{"compound": "ordered In0.125Al0.875N", "space_group": "Cm, No. 8", "system": "interstitial As, atomically ordered alloy", "method": "DD-RSH-CAM", "remark": "a lower state may be missing; this method missed its lab check on levels", "emission width at 300 K (electron capture at charge +1) [eV]": 0.60}
{"compound": "β-Si3N4", "space_group": "P63/m", "system": "Cd on Si's site", "method": "HSE", "emission width at 300 K (electron capture at charge -1) [eV]": 0.69}
{"compound": "wurtzite AlN", "space_group": "P63mc", "system": "W on Al's site", "method": "DD-RSH-CAM", "emission width at 300 K (electron capture at charge +2) [eV]": 0.69}
{"compound": "ordered Sc0.125Al0.875N", "space_group": "Cm, No. 8", "system": "interstitial Ta, atomically ordered alloy", "method": "DD-RSH-CAM", "remark": "a lower state may be missing; this method missed its lab check on levels", "emission width at 300 K (hole capture at charge +2) [eV]": 0.60}